Computed values

silicon (Si), nickel on a lattice site, total magnetization (μB): 0 for q = 0, 1 for q = -1 by r²SCAN (remark: the spin is unsure; other motions may carry the capture; the carrier changes its orbital on the way; such barriers missed their lab check, and real ones can be far lower) => non-radiative hole-capture barrier by Marcus theory, starting from charge state -1 0.29 eV
β-gallium oxide (C2/m), manganese-on-gallium substitution, Ga sublattice position coordinated by 6 O atoms, mean separation 2.00 Å, total spin magnetization 3 μB (charge state +1), 4 μB (charge state 0) by HSE06 (remark: such barriers missed their lab check, and real ones can be far lower) => Marcus-theory energy barrier to electron capture, initial charge +1 0.12 eV
quartz (silica) (P3_221), oxygen–silicon divacancy, spin magnetic moments of 0 and 1 μB in charge states +2 and +1, respectively, metastable in charge state +1 by HISS (remark: one charge is never the lowest (negative U); such barriers missed their lab check, and real ones can be far lower) => Marcus-theory energy barrier to electron capture, initial charge +2 0.50 eV, classical barrier for hole capture at charge state +1 (configuration-coordinate diagram) 0.85 eV, non-radiative hole-capture barrier by Marcus theory, starting from charge state +1 0.26 eV
4H-silicon carbide, iridium at an interstitial site, total magnetization (μB): 0 for q = +1, 1 for q = 0 by DD-r2SCAN (remark: other motions may carry the capture; such barriers missed their lab check, and real ones can be far lower) => Marcus-theory energy barrier to electron capture, initial charge +1 0.36 eV, non-radiative hole-capture barrier by Marcus theory, starting from charge state 0 0.55 eV
monoclinic HfO2 (P21/c), interstitial Ag, net spin 1 μB at charge +2 and 0 μB at charge +1 by HSE06 (remark: other motions may carry the capture; one vibration describes it poorly; such barriers missed their lab check, and real ones can be far lower) => Marcus-theory energy barrier to electron capture, initial charge +2 1.33 eV
beta-silicon nitride, carbon at an interstitial site, spin magnetic moments of 1 and 2 μB in charge states +1 and 0, respectively, metastable in charge state +1 by HSE06 (remark: the carrier changes its orbital on the way; one vibration describes it poorly; from an extrapolated curve; such barriers missed their lab check, and real ones can be far lower) => Marcus-theory energy barrier to electron capture, initial charge +1 0.67 eV, classical barrier for hole capture at charge state 0 (configuration-coordinate diagram) 0.15 eV, non-radiative hole-capture barrier by Marcus theory, starting from charge state 0 0.15 eV
c-indium oxide, vacancy on the oxygen sublattice, total magnetization (μB): 0 for q = +2, 1 for q = +1 by HISS (remark: the host also self-traps holes; from an extrapolated curve; such barriers missed their lab check, and real ones can be far lower) => non-radiative hole-capture barrier by Marcus theory, starting from charge state +1 2.06 eV
IGZO (InGaZnO4) (P2/m), native oxygen interstitial, no cation disorder, net spin moment per supercell 1 μB in charge state +1 and 0 μB in charge state 0 by DD-r2SCAN (remark: from an extrapolated curve; such barriers missed their lab check, and real ones can be far lower) => Marcus-theory energy barrier to electron capture, initial charge +1 0.31 eV, classical barrier for hole capture at charge state 0 (configuration-coordinate diagram) 0.00 eV, non-radiative hole-capture barrier by Marcus theory, starting from charge state 0 0.01 eV
gallium nitride (GaN), oxygen at an interstitial site, total magnetization (μB): 1 for q = +1, 0 for q = 0 by DD-r2SCAN (remark: the same atoms are lower as another defect; such barriers missed their lab check, and real ones can be far lower) => non-radiative hole-capture barrier by Marcus theory, starting from charge state 0 0.02 eV
zinc-blende GaAs (F-43m), Ru on Ga's site, net spin 0 μB at charge +1 and 1 μB at charge 0 by DD-r2SCAN (remark: such barriers missed their lab check, and real ones can be far lower) => Marcus-theory energy barrier to electron capture, initial charge +1 0.50 eV, classical barrier for hole capture at charge state 0 (configuration-coordinate diagram) 0.48 eV, non-radiative hole-capture barrier by Marcus theory, starting from charge state 0 0.36 eV
HfZrO4 (Pc), interstitial H, net spin 1 μB at charge 0 and 0 μB at charge -1 by HISS (remark: one charge is never the lowest (negative U); a lower electronic state was found; the host also self-traps holes; such barriers missed their lab check, and real ones can be far lower) => non-radiative hole-capture barrier by Marcus theory, starting from charge state -1 0.01 eV
monoclinic zirconia (P2_1/c), tellurium-on-oxygen substitution, 4-fold Zr-coordinated O site, mean distance 2.21 Å, total magnetic moment 1 μB for q = +5 and 0 μB for q = +4, metastable configuration for q = +4 by r²SCAN (remark: it has rearranged away from the named sites; one charge is never the lowest (negative U); an unsure charge correction; such barriers missed their lab check, and real ones can be far lower) => Marcus-theory energy barrier to electron capture, initial charge +5 2.22 eV
aluminum nitride (AlN), cadmium-on-aluminum substitution, total magnetization (μB): 1 for q = 0, 0 for q = -1 by DD-r2SCAN (remark: such barriers missed their lab check, and real ones can be far lower) => non-radiative hole-capture barrier by Marcus theory, starting from charge state -1 0.26 eV
zinc-blende SiGe, manganese-on-silicon substitution, alloy with ordered site occupancy, spin-only moment 3 μ_B at charge state 0, 4 μ_B at charge state -1 by DD-r2SCAN (remark: may be a broken-symmetry spin state; such barriers missed their lab check, and real ones can be far lower) => Marcus-theory energy barrier to electron capture, initial charge 0 1.36 eV